DFT results

## PdNi2Ga (P4/mmm, tetragonal), (110)-plane biaxial strain: +0.8%
revTPSS results
electronic DOS in a window of about ±0.2 eV centered on the Fermi energy: 0.758 states/eV per atom
average Fermi velocity: 2.778 10⁵ m/s
spin polarization P close to the Fermi level: -58.98 %
maximum site-projected spin moment: 0.398 Bohr magnetons

## MgNb2Ni3 (P4/mmm, tetragonal), (001)-plane biaxial strain: -1.6%
HSEsol results
electronic DOS in a window of about ±0.2 eV centered on the Fermi energy: 0.398 states/eV per atom
strain energy: 6.538 meV per atom
mean in-plane stress (negative in compression): -5.209 GPa